{"formula": "manganese thiochromite", "sg": "C2/m, No. 12", "xc": "r²SCAN", "highest phonon frequency ω_max [cm^-1]": 381, "frequency of the highest longitudinal optical (LO) mode at the Γ point [cm^-1]": 377, "DOS-weighted average phonon frequency ωav [cm^-1]": 236, "ΘD from the first moment of the phonon DOS [K]": 453, "widest gap in the phonon density of states [cm^-1]": 6, "zero-point energy (ZPE) [meV per atom]": 43.9}